First-principles data

When CuGaS2 with 39% CuAlS2, doped with 10^19 cm⁻³ P, grown at 950 °C with anion share 1 and copper share 1 is calculated with VASP (PBEsol), the μ − μ_sat is 0.513 eV.